Crystal; Symmetry; System; Theory; Result
PtAu3Ga2; Cmc21; -; r²SCAN; total magnetic moment per atom 0.0 Bohr magnetons per atom
MgGa(HPO4)(PO4)·2H2O; P21; (11-1) face; r2SCAN+rVV10; surface energy σ 0.8 J m-2